| compound | system | theory | remark | isotropic ⁶⁷Zn hyperfine coupling [MHz] | principal ⁶⁷Zn hyperfine value (smallest in size) [MHz] | principal ⁶⁷Zn hyperfine value (middle in size) [MHz] | principal ⁶⁷Zn hyperfine value (largest in size) [MHz] |
|---|---|---|---|---|---|---|---|
| InGaZnO4 in the amorphous state | Zn atom (neighbours O at 1.91, 1.93, 1.96 and 2.00 Å; nearest metal Zn at 2.96 Å; 6.22 Å from the defect) at interstitial H (charge 0; as H on metal; nearest metals Zn at 1.6 Å, In at 2.0 Å, Zn at 2.5 Å, Zn at 2.7 Å and Ga at 3.0 Å) | DFT-r2SCAN | a learned potential made the glass; the structure isn't a minimum in HSE06; the isotropic part lacks core polarization; this form is never the stable one in HSE06 | -3.7 | -2.7 | -2.9 | -5.7 |